Simulation summary

r2SCAN meta-GGA predicts that the nitrogen vacancy with an added hydrogen atom near the interface of Si3N4 deposited on the polar faces of Al0.25Ga0.75N (a-Si3N4/Al0.25Ga0.75N(000-1) N-face, interface 2, 1.4 Å into the a-Si3N4) (remark: one site in one model; the passivant doesn't stay bonded at the defect; its depth differs with its charge; the same calculation in HSE06 missed its lab check) has a +2/0 CTL relative to the Al0.25Ga0.75N VBM of 2.24 eV.

HISS gives an N vacancy near the interface of Al2O3 on Al0.25Ga0.75N(0001) (0.9 Å into the Al0.25Ga0.75N from interface 2, the N face, (000-1), of Al0.25Ga0.75N against Al2O3, at a site bonded to 1 Al + 3 Ga) (remark: one site in one model; a metastable level in HSE06; the defect moves or rebonds away from this site; includes a wider rearrangement of the stack; not converged with the cell's size; the same calculation in HSE06 missed its lab check) a +3/+2 CTL relative to the Al0.25Ga0.75N VBM of 2.06 eV.

r2SCAN meta-GGA gives V_N near the SiO2/Al0.25Ga0.75N interface on the polar faces of Al0.25Ga0.75N (3.9 Å into the Al0.25Ga0.75N from interface 1, the metal face, (0001), of Al0.25Ga0.75N against SiO2, at a site bonded to 2 Al + 2 Ga) (remark: one site in one model; includes a wider rearrangement of the stack; the same calculation in HSE06 missed its lab check) a +1/0 CTL relative to the Al0.25Ga0.75N VBM of 2.59 eV and a 0/-1 CTL relative to the Al0.25Ga0.75N VBM of 2.87 eV.